Computed values

Q: What does PBE give for Ta3Re2Ir (space group #164)?
A: The mean atomic volume is 16 Å3/atom.